Task: estimate the HSE06 hybrid DFT result for Fr2SeS2 [Cmc21] (remark: doubtful: it includes the strain energy of another functional's geometry).
Answer: energy of mixing ΔE<sub>mix</sub> (reference states: Fr<sub>2</sub>Se<sub>3</sub> and Fr<sub>2</sub>S<sub>3</sub>, both in space group Cmc21) 8.127 meV atom⁻¹